At the DFT-PBEsol level, In2TeS [Ima2] (at 2 GPa) shows an atomic volume of 26.0 Å^3/atom.
At the SCAN level, MgSiN2 [R3m] (+3% biaxial strain in the (0001) plane) shows an atomic volume of 11.3 Å^3/atom.
According to DFT-PBE, LaBiAl2O6 [P4/mmm, #123] has an atomic volume of 11.0 Å^3/atom.
At the DFT-PBEsol level, ordered Mg0.5Hg0.5S [R3m, #160] ((0001) biaxial strain, ε = -3.6%) shows an atomic volume of 23.0 Å^3/atom.